Computed values

GGA-PBEsol predicts that Ti3WCu2 (P4/mmm) has a ΔE_f of -0.1 eV/atom.